DFT results

MoBr4 adsorbed on Mo(110) precovered with 10.7 O per nm² (1.12 nm² cell) was studied in rev-vdW-DF2 (remark: a bond is so stretched that an adsorbate may be little more than its pieces; the layer rearranges into a higher form than its reference, and a lower one may exist; it may split as it lands; the layer has a lower arrangement that the search missed), where its Bader charge on the adsorbate (net) equals -0.37 e, its Δφ on adsorption equals -0.09 eV and its maximum harmonic vibrational wavenumber of the adsorbate equals 293 cm⁻¹.
(CH3)3CNH2 adsorbed on Cl-precovered Ir(111) with 6.8 Cl atoms per nm² (surface cell area 1.03 nm²) was studied in rev-vdW-DF2, where its Bader charge on the adsorbate (net) equals 0.30 e, its Δφ on adsorption equals -0.53 eV and its maximum harmonic vibrational wavenumber of the adsorbate equals 3277 cm⁻¹.
Within rev-vdW-DF2, HCHO adsorbed on Rh(111) precovered with 6.0 Cl per nm² (1.01 nm² cell) is found to have a Bader charge on the adsorbate (net) of 0.02 e, a Δφ on adsorption of -0.57 eV and a maximum harmonic vibrational wavenumber of the adsorbate of 2998 cm⁻¹.
HCOOH adsorbed on Ru(10-15) precovered with 1.8 (EtCp) per nm² (1.69 nm² cell) was studied in rev-vdW-DF2 (remark: an adsorbed state may be short-lived), where its Bader charge on the adsorbate (net) equals -0.57 e, its Δφ on adsorption equals 0.09 eV and its maximum harmonic vibrational wavenumber of the adsorbate equals 3367 cm⁻¹.
SiH3 adsorbed on Mo-precovered (17.7 nm⁻²) Si-terminated Mo3Si(110) (surface cell area 1.35 nm²) was studied in rev-vdW-DF2 (remark: an adsorbed state may be short-lived), where its Bader charge on the adsorbate (net) equals -0.50 e, its Δφ on adsorption equals 0.15 eV and its maximum harmonic vibrational wavenumber of the adsorbate equals 1717 cm⁻¹.